Simulation summary

* a 4-atom Ru cluster on monolayer h-BN, unreacted with the surface: r2SCAN+rVV10 (remark: this method missed its lab check) energy of the heaped or upright form less the flat-lying form -0.40 eV